First-principles data

nitryl fluoride(2 1 1) [#41] | r²SCAN+rVV10 | surface energy 0.1 J m⁻²
Ba2Ge2Te5 [Pna21], (010) surface | r²SCAN+rVV10 | surface energy 0.5 J m⁻²
Cr5C4N [Amm2], (102) surface, no spin | DFT-PBEsol | surface energy 3.8 J m⁻²
Mn4Ni3As4(2 2 1) [#215] | DFT-r2SCAN | surface energy 1.3 J m⁻²
CuZn2AlS4(1 1 0) [#82] | DFT-r2SCAN (remark: may be polar) | surface energy 0.7 J m⁻²
CaZn2OS2 [P3m1], (11-21) surface | DFT-r2SCAN | surface energy 0.8 J m⁻²
LiLuMg18Se16S4(1 1 2) [#123] | r²SCAN+rVV10 | surface energy 1.2 J m⁻²
PtZn4(1 1 0) [#229] | DFT-r2SCAN | surface energy 1.1 J m⁻²
MgPtH [P4/mmm], (110) surface | DFT-r2SCAN | surface energy 0.9 J m⁻²
ZnTaMo3O8(0 1 0) [#4] | r²SCAN+U (remark: may be polar) | surface energy 1.6 J m⁻²
K2Pt3SnS6(0001) [#166] | r²SCAN+rVV10 | surface energy 0.2 J m⁻²
Sc2FeCu(3 3 1) [#225] | DFT-r2SCAN | surface energy 1.6 J m⁻²
2H-copper scandium oxide(10-10) | DFT-r2SCAN | surface energy 0.9 J m⁻²
keatite (silicon dioxide), (1 0 2) surface | DFT-r2SCAN | surface energy 1.8 J m⁻²; vs measured: SiO2 (phase not stated): mean surface energy = 0.287 J/m² (surface free energy in vacuo)
LiCaCuSiS4(10-10) [#144] | DFT-r2SCAN | surface energy 0.4 J m⁻²
ordered Sb2Te0.5Se2.5(3 0 -1) [#11] | r²SCAN+rVV10 | surface energy 0.3 J m⁻²
La15Al15HfSnO48(0001) [#146] | DFT-r2SCAN (remark: may be polar) | surface energy 1.9 J m⁻²
YOsBeB(2 1 0) [#33] | DFT-r2SCAN | surface energy 2.2 J m⁻²
Pb3Ta4O13 [R3m], (11-20) surface | DFT-r2SCAN | surface energy 1.1 J m⁻²
Sc4S3(2 0 1) [#65] | DFT-r2SCAN | surface energy 0.7 J m⁻²
WMo2Re(1 1 0) [#225] | DFT-r2SCAN | surface energy 3.1 J m⁻²
NaBaNb2O6(2 1 0) [#225] | DFT-r2SCAN | surface energy 1.4 J m⁻²
Pt3Al4Si4(0 5 1) [#72] | DFT-r2SCAN | surface energy 1.1 J m⁻²
antimony telluroiodide(2 0 -3) [#12] | r²SCAN+D4 | surface energy 0.2 J m⁻²
PdCu6Zn(1 1 1) [#225] | DFT-r2SCAN | surface energy 1.5 J m⁻²
Cu2B2Se3S [Pmn21], (210) surface | DFT-r2SCAN | surface energy 0.2 J m⁻²
HfTaAs2(11-21) [#187] | r²SCAN+rVV10 | surface energy 2.0 J m⁻²
CaGa2Si2As2(11-26) [#166] | DFT-r2SCAN | surface energy 1.0 J m⁻²
Mg6GeSb(0 0 1) [#129] | r²SCAN+rVV10 | surface energy 0.9 J m⁻²
Ge3SbTe2(01-11) [#164] | r²SCAN+rVV10 | surface energy 0.4 J m⁻²
Zr8Re [C2/m], (31-2) surface | DFT-r2SCAN | surface energy 1.8 J m⁻²
Mg2ScS3(01-14) [#164] | r²SCAN+rVV10 | surface energy 0.7 J m⁻²